Compound, Symmetry, Case, Method, Average volume per atom [Å3/atom]
ordered BaS0.2Se0.8, Immm, +1.6% uniaxial strain along [010], DFT (LDA), 33.8